With DFT-r2SCAN, we obtain for ScRh7 (Fm-3m) a bulk modulus of 244 GPa. Calculations on Ti3Cu2O (P4132) with DFT-r2SCAN yield a density of 6.32 g/cm³, an energy above competing phases of 38 meV/atom, a cohesive energy of 5.14 eV/atom and a states at Fermi level of 0.67 per eV per atom. Calculations on Fe5Co6Al (Immm) with DFT-r2SCAN yield a density of 7.97 g/cm³, an energy above competing phases of 1 meV/atom, a cohesive energy of 4.89 eV/atom and a states at Fermi level of 0.19 per eV per atom. With DFT-r2SCAN, we obtain for AgMg2AlSe4 (Pmn21) a volume of 25.5 Å³ per atom. Calculations on PrPt3Cu2(10-11) surface (P6/mmm) with DFT-r2SCAN yield a surface energy of 1.71 J/m². Calculations on Y6GaTe3Se2 (C2/m) with r²SCAN+rVV10 yield a shear modulus of 42 GPa and a Young's modulus of 105 GPa. With r²SCAN+rVV10, we obtain for a neutral Ga vacancy defect (Vac_Ga) in HgGa4Sb4Te (Cm) a change of the net moment by a vacancy of 0.00 μB. With DFT-r2SCAN, we obtain for Sc2NiSi3(10-11) surface (P6/mmm) (non-spin-polarized) a work function of 3.53 eV.